Simulation summary

With hybrid DFT (HSE06), we obtain for Sb-site S in ordered Ga0.5Al0.5Sb (P-4m2, no. 115) (chemically ordered alloy) a nearest-neighbor S-Al distance (charge state 0) of 2.41 Å and a magnitude of the S displacement from its lattice site for defect charge 0 of 0.08 Å. Calculations on Sb-site S in ordered AlSb0.125As0.875 (F-43m, no. 216) (chemically ordered alloy) with DD-RSH-CAM yield a nearest-neighbor S-Al distance (charge state +1) of 2.45 Å and a magnitude of the S displacement from its lattice site for defect charge +1 of 0.01 Å.